crystal; symmetry; case; method; remark; result
BaF4; P2_1/m; -; HSE; -; "electronic permittivity 3.66; refractive index 1.91; birefringence 1.083; reflectance below the gap 0.098; electronic polarisability 7.88 Å³ per formula unit"
Ba3Al2P4; Pnma; holes; r²SCAN + SOC; -; "Seebeck coefficient at 300 K (doping 1e+18 per cm³) 572 μV/K; Seebeck coefficient at 300 K (doping 1e+19 per cm³) 376 μV/K; Seebeck coefficient at 300 K (doping 1e+20 per cm³) 194 μV/K; Seebeck coefficient at 300 K (doping 1e+21 per cm³) 61 μV/K"
batisite (Na2BaTi2Si4O14); Ima2; -; r²SCAN; "has imaginary modes; without LO-TO splitting"; highest zone-center phonon 1190 cm⁻¹
Ca2In2O5; Pnma; -; r²SCAN; -; volume 14 Å³ per atom
SrLaPS; R3m; -; r²SCAN and r²SCAN+rVV10; -; highest polar longitudinal frequency 302 cm-1
Bi3SbTe6; R-3m; n-type carriers; r²SCAN + SOC; The undoped crystal's own electrons and holes change the coefficient by 10 μV/K or more up to 10¹⁹ per cm³ at 300 K, up to 10¹⁹ at 600 K and up to 10²⁰ at 900 K, and the second set's often at heavier doping and lower temperature too. Those values, of which some even have their sign reversed, hang on the gap, and on giving electrons and holes the same relaxation time. r2SCAN usually makes a gap too narrow. HSE06 gives these bands a gap of 0.12 eV; "Seebeck coefficient at 300 K (doping 1e+18 per cm³) -3 μV/K; Seebeck coefficient at 300 K (doping 1e+19 per cm³) -192 μV/K; Seebeck coefficient at 300 K (doping 1e+20 per cm³) -57 μV/K"
Ba2MnNbO6; I4/mmm; at 300 K; r²SCAN+U; -; "lattice thermal conductivity 6.6 W/(m K); isotopically pure lattice thermal conductivity 6.6 W/(m K); lattice thermal conductivity in 100 nm grains 4.7 W/(m K); lattice thermal diffusivity 2.6 mm²/s; isochoric heat capacity 2.52 MJ/(m³ K); heat capacity weighted anharmonic linewidth percent of frequency 2.0"
beta-Ta; P42/mnm; at 600 K; r²SCAN; -; "frequency below which heat is carried (50%) 55 cm-1; frequency below which heat is carried (90%) 130 cm-1"
CaY2Se4; Imma; at 300 K; r²SCAN+rVV10; -; "cubic forces at classical thermal displacements percent of harmonic 19; four phonon percent of heat carrying phonons scattering 6; tunnelling percent of conductivity 4"
FeCr2SeS3; Cm; at 300 K; r²SCAN; -; "frequency below which heat is carried (50%) 62 cm-1; frequency below which heat is carried (90%) 153 cm-1"
BiFe(BO3)2; R-3; -; HSE; -; "electronic permittivity 4.44; refractive index 2.11; birefringence 0.085; reflectance below the gap 0.127; electronic polarisability 13.8 Å³ per formula unit"
YBiO4; C2/c; electrons; HSE06 + SOC; -; "Seebeck coefficient at 600 K (doping 1e+18 per cm³) -464 μV/K; Seebeck coefficient at 600 K (doping 1e+19 per cm³) -270 μV/K; Seebeck coefficient at 600 K (doping 1e+20 per cm³) -106 μV/K"